Computed values

At the RPBE//rev-vdW-DF2 level, the formation of Mo(CH<sub>2</sub>CHCH<sub>2</sub>)<sub>3</sub>* and CH<sub>2</sub>CHCH<sub>2</sub>* from Mo(CH<sub>2</sub>CHCH<sub>2</sub>)<sub>4</sub>* on molybdenum (110) precovered with NH at an areal density of 9.1 × 10¹⁴ cm⁻² (slab area 1.75 × 10⁻¹⁴ cm² per cell) (remark: the layer has a lower arrangement that the search missed; it binds differently on the clean surface) shows an energy of the transition state less that on the clean surface, both relative to the gas of 1.82 eV.

According to RPBE//rev-vdW-DF2, the reaction Ru(acac)2(CO)2* + O* → Ru(acac)(CO)2* + CH3C(O)2CHC(CH3)O* on Ru(10-15) precovered with 5.9 O per nm² (1.69 nm² cell, acac: acetylacetonate) (remark: the barrier may be too high, as the path starts above the reactants' lowest state; the saddle has no imaginary mode on a rigid slab; the layer rearranges into a higher form than its reference, and a lower one may exist; the search may have missed a lower arrangement of the layer; the clean surface was searched harder than the layer; DFT didn't follow the whole path; the clean surface's cell may differ in width; the clean surface's value is doubtful; it binds differently on the clean surface) has an energy of the transition state less that on the clean surface, both relative to the gas of 3.24 eV.

At the rev-vdW-DF2 level, the transfer of one hydrogen atom from CH<sub>3</sub>OH* to the surface, leaving CH<sub>3</sub>O*, on Ir(211) initially covered with 1.6 Cp rings/nm² (slab area 1.82 × 10⁻¹⁴ cm² per cell) (remark: this method missed its lab check on clean surfaces' barriers; the clean surface's cell may differ in width) shows an energy of the transition state less that on the clean surface, both relative to the gas of 0.07 eV.